Simulation summary

Compound	System	Theory	Remark	B 1s binding energy (referenced to the Fermi level, calibrated to one measured line) [eV]
Ru(0001) slab with an ordered (2×2) overlayer of O adatoms in threefold hcp positions (¼ monolayer)	B atom (bonded to 4 H and B) of intact adsorbed B2H6, areal coverage of 0.99 per square nanometer	r2SCAN ΔSCF on r2SCAN+rVV10 geometries	its lab check passed, but had no case like this; at best metastable, as a reacted form is lower	189.23